1. H-terminated Si(001)-(2×1), reaction GeH4(g) + H* → GeH3* + H2(g) (exchange with a surface group; the molecule's Ge atom gives one of its own H atoms to the leaving group, and takes the surface's) at a surface Ge atom next to Ge, 2.36 nm² supercell: HSE06-D3(BJ)//r2SCAN+rVV10 (remark: not checked against measurements; a lower path may exist) activation energy from the adsorbed state 2.15 eV, apparent barrier referenced to separated reactants 1.86 eV, ΔE‡_rev (adsorbed products) 2.44 eV, overall activation energy, largest rise from any state to a later one, with desorption included 2.15 eV
2. amorphous SiO2 with 4.1 OH per nm², C atom (in CO2; bonded to 2 O, and to O of the surface) of reacted CO2 (inserted into a surface Si-O bond), coverage 0.69 per nm²: r2SCAN on r2SCAN+rVV10 geometries (remark: one small patch, and a learned potential made the glass; the surface is metastable, as it has a lower form; other products may be lower; less sure, as electrons probably drifted into a level that the hole pulls down) QTAIM charge of C in the presence of the core hole, including the hole's charge 1.02 e, extra electrons in the adsorbate's Bader volumes with the core hole relative to the ground state (overestimate of charge transfer) 0.82
3. t-phase HfO₂ (P42/nmc) with 6.25% Ca (cation-site basis) and 3.12% compensating O vacancies (O-site basis), coherent with the (111) plane of the polar phase at +2% biaxial strain, in its own most stable orientation, one SQS supercell (Hf₃₀Ca₂O₆₂): r2SCAN+rVV10 (remark: the tetragonal cell is distorted, and is tetragonal only on average) average Bader charge per Ca atom 1.60 e, average Bader charge per Hf atom 2.73 e, average Bader charge per O atom -1.37 e
4. AlN(0001) with θ(NH₂) = 0.75 and θ(NH₃) = 0.25 per top-layer Al atom, reaction N-H* + MoCp2H2 → N-MoH2(C5H5)* + CpH (MoCp2H2 = bis(cyclopentadienyl)dihydridomolybdenum), 10 Pa gas pressure, 1.00 nm² cell: transition-state theory on HSE06-D3(BJ)//r2SCAN+rVV10 (remark: r2SCAN+rVV10 missed its lab check on sticking probabilities; the polar slab has an unscreened field) Arrhenius activation energy of the reaction from the adsorbed state at 250 °C 3.43 eV, log10(k/s⁻¹) from the adsorbed state at 250 °C -20.5, log10 of the reactive sticking coefficient at 250 °C -31.3
5. N in an interstice of the coincidence-type interphase boundary between (110)-oriented tetragonal WSi₂ and (0001)-oriented, Ta-terminated WC-type TaN, A = 0.71 nm² per solute, coincidence lattice of 4:9 surface meshes, azimuthal rotation 0.2°, TaN strained by 3.1% and 2.3%: DFT-PBEsol (remark: the same calculation in r2SCAN missed its lab check; an idealized interface, with no sites tried inside the TaN; the conductor would break within itself first) Rice-Wang strengthening energy per solute atom (positive = strengthening, negative = embrittling), solute remaining on the TaN surface -1.41 eV
6. Si (space group Fd-3m), recoiling Si atom, bonded to 4 Si, 144-atom cell at 0 K, kicked about 3° off [-3-1-1], 57° from pointing at a bonded neighbour, on a line that passes 0.2 Å from the Si atom 4.5 Å ahead: r2SCAN molecular dynamics (remark: not checked against measurements; may be too low, as the damage wasn't relaxed) threshold displacement energy for any permanent damage 21.6 eV, threshold displacement energy for Frenkel pair formation (not necessarily involving the struck atom) 21.6 eV
7. gaseous W(CO)2(NO)⁻, singlet, anion of: dicarbonyl(nitrosyl)tungsten: ωB97X-D3(BJ) (remark: a ground state's spin is unsure) zero-point vibrational energy (ZPVE) 0.612 eV, lowest harmonic frequency 42 cm⁻¹, maximum harmonic vibrational wavenumber 1935 cm⁻¹
8. (100)-oriented TiO₂/HfO₂ superlattice in the rutile structure, (m, n) = (3, 3) cation planes, stress σ = 0, SG P2, ideal rutile basis: PBEsol on r2SCAN+rVV10 geometries (remark: not checked against measurements) mean Born effective charge Z*_aa of O -2.83 e, ⟨Z*_bb⟩ of O -2.88 e, average dynamical effective charge of oxygen in the c direction -3.12 e
9. bare Mo(110), reaction MoO2(acac)2 → C10H13MoO6* + H* (by C-H scission; MoO2(acac)2 = bis(acetylacetonato)dioxomolybdenum) at a full inhibitor layer of acetic acid (bound by AcOH → C2H3O* + O* + ½ H2; 3.9 per nm²), 1.54 nm² cell: rev-vdW-DF2//r2SCAN+rVV10 (remark: not checked against measurements) transition-state energy referenced to the reactants at infinite separation 0.86 eV, activation barrier from the adsorbed state 3.16 eV, increase in TS energy caused by the inhibitor, relative to the uninhibited surface, each at its best site 6.69 eV, reaction energy to the adsorbed products, relative to the separated reactants 0.37 eV
10. a 6-atom Ir cluster on graphene, unreacted with the surface: rev-vdW-DF2 (remark: the same calculation in r2SCAN+rVV10 missed its lab check; the program warned about an electronic state) energy of the heaped or upright form less the flat-lying form -0.82 eV
11. amorphous In-Ga oxide (In:Ga = 1:1), O atom (of a hydroxyl; neighbours Ga at 2.04 Å (which has 5 O), In at 2.09 Å (6 O); H at 0.982 Å; 0.98 Å from the defect) at interstitial H (charge +1; as a hydroxyl; nearest metals In at 2.7 Å, Ga at 2.7 Å, In at 2.7 Å, Ga at 2.8 Å and In at 2.9 Å): r2SCAN with a full core hole (remark: such values missed their lab check; a learned potential made the glass; includes a lasting rearrangement of the glass) shift in the O K-edge absorption threshold with respect to the same atom without the defect 1.13 eV, O K-edge absorption centroid shift relative to the same atom without the defect 0.97 eV
12. H₃O⁺-assisted hydrolysis of the Hf–N bond of Hf(OH)₃-NHHf(OH)₃ (a model cluster for the oxidized hafnium nitride surface) in water, hydrolysis reaction, 3 additional explicit waters, etchant concentration 1 mol/L: ωB97M-V/C-PCM//B3LYP-D4 (remark: this method missed its lab check; no saddle was found, so a constrained structure stands in for it; includes the metal's uptake of water; the metal may hold too few waters; forms with a further bridge, which can be much lower, were left out) free energy barrier to Hf–N bond breaking measured from the isolated reactants at 25 °C -138.4 kJ mol⁻¹
13. NiSi₂ (space group Fm-3m), disorder due to antisite defects, chemical long-range order 0.50 on a scale from 0 for random to 1 for ordered, stationary atoms, mean over directions: PBEsol + Kubo-Greenwood (remark: not checked against measurements; a cell changed shape, which a film might not allow; not fully relaxed) ρ_res 110 μΩ·cm
14. the (101) twin boundary in β-Ga2O3: DFT-PBEsol (remark: from thin grains and few k-points, so it can be tenths of an eV off) E_HO − E_VBM(bulk) 0.04 eV, lowest unoccupied level with respect to the bulk conduction band bottom -0.05 eV
15. O-doped wurtzite AlN with O on 6.25% of anion sites and charge-compensating vacancies on 2.08% of cation sites, epitaxial (0001) film, in-plane biaxial strain of -1%, Al₄₇N₄₅O₃ supercell: r2SCAN+rVV10 (remark: this method missed its lab check) ε_xx^∞ (x ⊥ c) 4.07, ε_∞ parallel to c 4.26
16. B₂H₆ adsorbed on hydroxylated monoclinic HfO₂(-111) with 2.3 × 10¹⁴ terminal and 2.3 × 10¹⁴ bridging OH per cm², coverage 0.76 per nm², reacted: 1 of its B on 1 O, 2 of its H on 1 Hf, rearranged, and in the adsorbate 1 B-H bond opened: ωB97M-V//r2SCAN+rVV10 (remark: not checked against measurements; other products may be lower) reaction energy for chemisorption from the gas, with reaction at the surface (negative = exothermic) -1.30 eV